Simulation summary

## wurtzite GaN in P63mc, Pd on Ga's site, charge -1, spin 1, about Cs symmetry, nucleus: N with 3 Ga at 1.87 to 1.91 Å and 1 Pd at 2.15 Å, 2.15 Å from the atom with the most spin, mean of 2 alike
DD-PBE0 on HSE06 geometries results
a_iso(¹⁴N): 4.48 MHz
¹⁴N anisotropic hyperfine constant b (A∥ = a + 2b): 2.28 MHz
¹⁴N nuclear quadrupole coupling constant: -0.99 MHz
Voronoi spin population of the atom: 0.116 electrons

## hexagonal BN, Mg_B–H_i center, at the measured lattice, charge -1, spin 1/2, about Cs symmetry, nucleus: N with 3 B at 1.44 to 1.49 Å, 4.17 Å from the atom with the most spin, mean of 2 alike
DD-PBE0 on HSE06 geometries results
remark: this charge is never the stable one
a_iso(¹⁴N): 0.75 MHz
¹⁴N anisotropic hyperfine constant b (A∥ = a + 2b): 0.14 MHz
¹⁴N nuclear quadrupole coupling constant: 0.46 MHz
Voronoi spin population of the atom: 0.002 electrons